Calculated properties

1. Li2YRhO4 in P2/m, #10: optB88-vdW (remark: doubtful) conduction-band effective mass 1.41 m0
2. LaBiSc2O6 in R3, #146: DFT (r2SCAN) orientationally averaged effective hole mass (harmonic average) 6.062 m0
3. BaMgAu2V2O8 in P-3, #147: PET-OMAD-S (machine-learned potential) (remark: without LO-TO splitting) maximum zone-center phonon frequency (no LO-TO splitting) 859 1/cm
4. MgLaY in I4mm, #107, +2.25% shear strain between [110] and [001]: hybrid DFT (HSE06) computed band gap 0.00 eV
5. TiAgSn in P6_3/mmc, #194: HSE12 D(E) averaged from about 0.2 eV below to about 0.2 eV above E_F 0.484 states/eV per atom
6. Sc4InGaN6 in P2/m, #10: DFT-PBEsol B_0 208 GPa
7. Al3PAsSb in P3m1: DFT (r2SCAN) C13 35.70 GPa, C33 147.2 GPa, C44 36.22 GPa, Poisson's ratio (Hill) 0.255, H_V (empirical estimate) 6.280 GPa, polycrystalline longitudinal sound velocity 5.977 km s⁻¹
8. InGa3PAs3 in R3m, +3% uniaxial strain along [1-100], other dimensions held: DFT (r2SCAN) (remark: without LO-TO splitting) maximum zone-center phonon frequency (no LO-TO splitting) 327 1/cm
9. PdS2F in C222_1, #20: DFT-PBEsol computed band gap 0.00 eV
10. K2MnH5 in P4/mmm, #123: DFT-PBEsol (remark: not the ground state) D(E) averaged from about 0.4 eV below to about 0.4 eV above E_F 0.451 states/eV per atom, maximum local spin moment 2.135 Bohr magnetons
11. NbWV2Si4 in Pmm2: DFT (r2SCAN) ρ_calc 7.165 g/cm³, average nearest-neighbor distance ⟨d_NN⟩ 2.521 angstrom, cell parameter a 3.091 angstrom, cell parameter along the b axis 7.689 angstrom, c 4.787 angstrom, average of the 12 shortest interatomic distances from the V site 2.716 angstrom
12. B4P3N in Imm2, #44, +3% biaxial strain in the (010) plane: GFN1-xTB (tight binding) (remark: without LO-TO splitting) maximum zone-center phonon frequency (no LO-TO splitting) 916 1/cm
13. Cd4MnSe2Te3 in Imm2, #44: DFT-PBEsol (remark: not the ground state) softest optical mode frequency at q = 0 (negative if unstable) 28.22 1/cm
14. CeNiGe3 in Fmm2, #42: AM05 magnetization M 0.13 μB/atom
15. Mg2Cd5Te7 in Imm2, #44: PET-OMat-S (machine-learned potential) ΔE_f -0.58 eV/atom
16. Pb2SiGe2 in Cm, #8: DFT-PBEsol (remark: without LO-TO splitting) maximum zone-center phonon frequency (no LO-TO splitting) 350 1/cm